DFT results

| Formula | System | Method | Remark | Result |
|---|---|---|---|---|
| F on O's site in a stack of orthorhombic Hf0.5Zr0.5O2 between W(001) electrodes with 6.0 more O per nm² | 2.4 Å from the electrode's outer plane at interface 1, at a site bonded to 1 W + 2 Zr, 7.5×10¹³ per cm² | r²SCAN | one site in one model; only its sign was checked against measurements | electron barrier shift (positive for an increase in effective work function) -0.08 eV |
| one Re atom on free-standing monolayer 1T-SnS2 with two S vacancies, one in each face and as close as they can be | - | RPBE on r²SCAN+rVV10 geometries | the same calculation in r2SCAN+rVV10 missed its lab check; the top is a crossing of two electronic states | energy change from an adatom on the pristine sheet to the transition state for crossing the sheet 0.59 eV |